r²SCAN+rVV10 gives an unsupported 5-cation-layer ZrO$_{2}$ (111) slab cleaved from the centrosymmetric orthorhombic Pbcn phase (reference cell for hkl: 5.0 × 5.6 × 5.2 Å, adsorbate loading per face: 1 HF per 48 Å²) (remark: not checked against measurements; the Pbcn crystal isn't quite a minimum; it may have no barrier to the lower form; only metastable) a mean bond length of OH bound to 2 cations (at the surface) of 2.17 Å and a mean Bader charge of OH bound to 2 cations (at the surface) of -0.68 e.